Compound, Space group, Case, Functional, Remark, Result, measured
PtBr₂I₂, Cmmm, "point defect Se(I), on 1 of 10 sublattice sites", rVV10, -, total magnetic moment per cell 1 Bohr magnetons; max. atomic spin moment ms 0.457 Bohr magnetons, -
USeTe, Pnma, -, DFT-LDA, doubtful: it includes the strain energy of another functional's geometry, formation energy from the elements -0.80 eV atom⁻¹, -
Sn₃NiIr₂Sc₃, P-62m, "point defect In(Sn), doped with 16.7% indium", GGA-PBEsol, -, mean density of states in a window of roughly ±0.4 eV centred on EF 0.418 states/eV per atom, -
SnHgYb (11-20) surface, P6₃mc, 9.6 Å thick film, GGA-PBEsol, -, surface energy 0.89 J/m², -
ZnTiSc₂N, P4/mmm, -, vdW-DF3-opt2, -, mean density of states in a window of roughly ±0.4 eV centred on EF 0.617 states/eV per atom, -
Sc₆Mg₂C, Fm-3m, "point defect N(C), on 1 of 4 sublattice sites", TM, doubtful: it includes the strain energy of another functional's geometry, ΔE_sub -2.18 eV, -
Co₂YP₂ (100) surface, P4/nmm, 7.7 Å thick film, GGA-PBEsol, -, surface energy 1.68 J/m², -
Ni₂CoV₂Si₄ (11-20) surface, P3m1, 7.5 Å thick film, r²SCAN, -, surface energy 1.72 J/m², -
B2 CsH (110) surface, -, 13.1 Å thick film, HSE, "doubtful: the cell, or its vacuum, may be too small for this result", calculated Eg 2.80 eV, CsH (Fm-3m): band gap 4.4 eV (at zero pressure)
ZrNb2Si2C5, P3m1, -, GGA-PBEsol, -, mean density of states in a window of roughly ±0.4 eV centred on EF 0.299 states/eV per atom, -
ReMoS₃Se, Cm, -, r²SCAN+D3(BJ), -, unit-cell edge length a 12.67 Å; unit-cell edge length b 3.182 Å; lattice parameter c 5.531 Å; ρ_calc 6.886 g/cm3; mean nearest-neighbour (NN) spacing 2.400 Å; β (conventional cell) 98.39 degrees, -
Ca6Pt5Au, Immm, "(001) surface, 22.0 Å film", HISS, doubtful: it includes the strain energy of another functional's geometry, surface energy 0.78 J/m², -
WNbS₂Te₂, -, "neutral point defect S(Te) (next to 2 Nb and 1 W) in a sheet, 36-atom supercell", r²SCAN, doubtful, E_vac − EF 5.12 eV, -
Ni₂CoMo₂Si₄ (10-10) surface, P-3m1, 13.0 Å thick film, HSE, -, calculated Eg 0.00 eV, -
SnCaBa (010) surface, Pnma, 7.9 Å thick film, r²SCAN, -, surface energy 0.72 J/m², -
In₅ZnPd₆ (010) surface, C2/m, 20.5 Å thick film, r²SCAN+SOC, -, mean density of states in a window of roughly ±0.2 eV centred on EF 0.355 states/eV per atom, -
MoCuO₄-III, -, -, DFT-LDA, not the ground state, net magnetization 0.17 μ_B/atom, -
Ir₅Fe (010) surface, Cm, 5.4 Å thick film, r²SCAN, -, mean nearest-neighbour (NN) spacing 2.546 Å; slab thickness d between the centres of the outermost atoms 3.863 Å; minimum interatomic distance 2.517 Å, -
MoTaSi (100) surface, Pnma, 10.2 Å thick film, DFT-LDA, doubtful: it includes the strain energy of another functional's geometry, surface energy 3.42 J/m², -
ZrAg₃NaSeS₃, R3m, -, HSE, -, bulk modulus K 31 GPa, -
Al₂In₅Sb₇, Cm, "point defect Ga(Al) (site 1 of 2), on 1 of 6 sublattice sites", r²SCAN+D3(BJ), -, ΔE_sub 0.10 eV, -
ZrS₃, P2₁/m, "point defect Cu(S) (site 1 of 3), on 1 of 24 sublattice sites", DFT-LDA, doubtful: it includes the strain energy of another functional's geometry, ΔE_sub 1.32 eV, -
CuIrTi₄ (110) surface, P4/mmm, 4.2 Å thick film, HSE03, -, calculated Eg 0.00 eV, -
MnGaB, Cmmm, "(100) surface, 8.4 Å film", HSE, -, mean density of states in a window of roughly ±0.2 eV centred on EF 0.305 states/eV per atom; spin polarization P close to the Fermi level -22.76 %; max. atomic spin moment ms 3.373 Bohr magnetons, -
3R-TaSe₂, R3m, "point defect Bi(Ta), doped with 25% bismuth", rVV10, -, mean density of states in a window of roughly ±0.4 eV centred on EF 0.411 states/eV per atom, -
TeO₃, C2/m, "2D sheet, 1L", r²SCAN+D3(BJ), -, electron affinity (EA) 6.24 eV, -
Sc₄P₃N, Pm-3m, -, WC, doubtful: it includes the strain energy of another functional's geometry, mixing enthalpy with respect to Fm-3m ScN and Fm-3m ScP 268.6 meV per atom, -
Ti₂Ge (10-10) surface, P-62m, 17.9 Å thick film, r²SCAN, -, surface energy 2.28 J/m², -
PtSrPoO₆ (11-20) surface, P312, 10.8 Å thick film, HSE, -, calculated Eg 1.41 eV, -
SnCaBa₂Se₄, P2/m, "point defect Bi(Sn), on 1 of 4 sublattice sites", GGA-PBEsol, doubtful, ΔE_sub 1.07 eV, -
Fe₅Si, Cmmm, -, r²SCAN, doubtful: it relaxed to a cell whose proportions differ from the given one's by over 8%; without LO-TO splitting, highest-frequency Γ mode without LO–TO splitting 351 cm⁻¹, -
WMoCa₆O₁₂, R-3, -, GGA-PBEsol, -, mixing enthalpy with respect to R-3 Ca₃MoO₆ and R-3 Ca₃WO₆ 1.181 meV per atom, -